Computed values

Mg2Rh(010) (space group Cmcm), 13.6 Å thick by vdW-DF3-opt1 -> work function 3.83 eV
Ir2Co, (110) slab, approximately 9 Å thick, {100} in cubic notation, with nickel replacing the outermost cobalt by PBEsol -> work function 5.46 eV
IrRh(110) (space group Pmmn), 8.8 Å thick by r²SCAN -> work function 5.36 eV
Ca2BiS(11-20) (space group R-3m), 8.0 Å thick by PBEsol -> work function 3.27 eV
CaTlTeI (space group R3m), freestanding sheet, 3-layer slab by rVV10 (remark: doubtful) -> work function 5.98 eV
Sr4Mg3Ag, (110) slab, about 11 Å thick, orientation given in the ordered crystal's axes, with europium in place of the outermost strontium by PBEsol -> work function 2.85 eV
Ni4Cu3Al(100) (space group I4/mmm), 7.2 Å thick by PBEsol -> work function 4.87 eV
CoTeI, sheet by WC -> work function 4.88 eV
Ta4Ga2N (space group Pbam), (100) surface, 10.8 Å film by HSE06 -> work function 4.41 eV
Sc6Cu5Zn(010) (space group Cmmm), 6.8 Å thick by r²SCAN -> work function 3.60 eV
Ti2Te3(100) (space group C2/m), 12.0 Å thick by LDA -> work function 4.64 eV
Ag2SbS3(010) (space group Imm2), 11.8 Å thick by PBEsol+D3(BJ) (remark: doubtful) -> work function 5.41 eV
V3Cr(110) (space group P4/mmm), 8.2 Å thick by HSE06 -> work function 4.88 eV
Ti3MoSi4(010) (space group Cmc21), 9.9 Å thick by r²SCAN -> work function 4.23 eV
MgCuS2(11-20) (space group P3m1), 3.8 Å thick by MGGAC -> work function 5.79 eV
Ag8Ge(100) (space group I4/mmm), 12.9 Å thick by HSE06 -> work function 4.04 eV